First-principles data

HSE06 predicts that AlInMg (100) (P4/nmm, No. 129) (9.3 Å thick) (remark: doubtful) has a DOS near EF (about ±0.2 eV) of 0.350 states/eV per atom.